Computed values

| Compound | Space group | Method | Result |
|---|---|---|---|
| Ta4V2Au3C3 (tantalum vanadium gold carbide) | C2/c | r²SCAN | Ta 5d electron count per atom (filled states) 3.9; normalized first moment of the occupied Ta 5d projected density of states about EF -3.53 eV; V 3d electron count per atom (filled states) 3.8; normalized first moment of the occupied V 3d projected density of states about EF -2.38 eV; Au 5d electron count per atom (filled states) 9.5; normalized first moment of the occupied Au 5d projected density of states about EF -4.98 eV |
| La3Pt8Zn | R3m | r²SCAN | La 5d electron count per atom (filled states) 2.2; normalized first moment of the occupied La 5d projected density of states about EF -3.41 eV; La 4f electron count per atom (filled states) 0.2; normalized first moment of the occupied La 4f projected density of states about EF -2.56 eV; Pt 5d electron count per atom (filled states) 8.9; normalized first moment of the occupied Pt 5d projected density of states about EF -3.43 eV |